Relaxed structures from a DFT study of the gas-phase ligand exchange Nb(CH3)Cl4 + Al(CH3)3 → Nb(CH3)2Cl3 + Al(CH3)2Cl

They can include metastable forms and fragments. Learned potentials proposed many of the starting structures.

The products' complex (1 Al, 4 C, 4 Cl, 12 H and 1 Nb atoms, singlet), relaxed in ωB97X-D3(BJ):
22
pbc="F F F"
Nb 0.293 -0.55 2.034
C -1.793 -0.205 1.762
H -2.006 0.564 2.525
H -2.206 0.098 0.797
H -2.237 -1.163 2.082
Cl 0.27 -2.604 2.996
Cl -0.201 -1.67 -0.263
Cl 0.716 0.754 3.842
Cl 0.241 1.59 0.56
Al -0.19 0.357 -1.318
C 2.201 -0.574 1.085
H 2.322 -0.325 0.027
H 2.55 -1.603 1.276
H 2.785 0.126 1.709
C 1.345 0.455 -2.51
H 1.201 -0.225 -3.368
H 2.312 0.199 -2.05
H 1.439 1.475 -2.922
C -1.986 0.759 -1.948
H -2.778 0.676 -1.189
H -2.256 0.081 -2.777
H -2.024 1.787 -2.349

An intermediate (1 Al, 4 C, 4 Cl, 12 H and 1 Nb atoms, singlet), relaxed in ωB97X-D3(BJ):
22
pbc="F F F"
Nb -1.117 0.534 1.24
C -2.657 -0.578 2.219
H -2.457 -0.597 3.3
H -3.626 -0.093 2.032
H -2.7 -1.615 1.847
Cl 0.677 2.255 0.281
Cl -2.489 0.859 -0.569
Cl -1.639 2.388 2.46
Cl 0.451 -0.409 2.624
Al 1.222 0.487 -0.933
C 2.949 -0.202 -0.356
H 3.756 0.5 -0.626
H 2.991 -0.345 0.737
H 3.19 -1.168 -0.832
C 0.704 0.772 -2.787
H -0.346 1.097 -2.876
H 0.828 -0.139 -3.398
H 1.329 1.556 -3.247
C -0.204 -1.013 -0.212
H -0.507 -1.131 -1.264
H 0.67 -1.641 0.019
H -1.027 -1.517 0.341

The reactants' complex (1 Al, 4 C, 4 Cl, 12 H and 1 Nb atoms, singlet), relaxed in ωB97X-D3(BJ):
22
pbc="F F F"
Nb 2.27 -0.216 1.576
C 1.384 -1.916 0.667
H 2.263 -2.486 0.312
H 0.855 -2.519 1.419
H 0.729 -1.676 -0.176
Cl 4.388 0.264 0.978
Cl 1.496 0.958 -0.335
Cl 1.107 1.107 2.966
Cl 2.912 -1.673 3.215
Al -1.061 0.651 -0.752
C -1.344 2.52 -1.268
H -0.761 2.805 -2.161
H -2.407 2.699 -1.511
H -1.079 3.222 -0.459
C -0.892 -0.701 -2.172
H -0.775 -1.74 -1.82
H -0.058 -0.485 -2.861
H -1.813 -0.685 -2.785
C -1.677 0.063 1.023
H -1.653 0.866 1.777
H -2.735 -0.246 0.923
H -1.151 -0.811 1.443
